Simulation summary

With r2SCAN, we obtain for hole self-trapping in melilite-type Ba$_{2}$ZnGe$_{2}$O$_{7}$ a polaron binding energy of 0.68 eV, a trap level above the valence band edge of 1.66 eV and a lattice distortion energy of 0.98 eV. With r2SCAN, we obtain for hole self-trapping in CaFe2O4-type magnesium aluminium oxide a polaron binding energy of 1.00 eV, a trap level above the valence band edge of 2.90 eV and a lattice distortion energy of 1.90 eV.